Crystal & System & Theory & Remark & Bader net atomic charge of the reacting Cu at the saddle point [e] & Bader net atomic charge of the reacting C at the saddle point [e] & Bader net atomic charge of the reacting H at the saddle point [e] \\
\hline
clean copper (111) surface & reaction Ru(EtCp)2 → C14H17Ru* + H* (by C-H scission; Ru(EtCp)2 = bis(ethylcyclopentadienyl)ruthenium) at a full inhibitor layer of isopropanol (bound by iPrOH → C3H7O* + ½ H2; 3.4 per nm²), less one molecule per cell,, supercell area of 1.48 nm² & r2SCAN+rVV10 & the inhibitors move aside, over an unknown barrier & 0.19 & -0.28 & -0.07 \\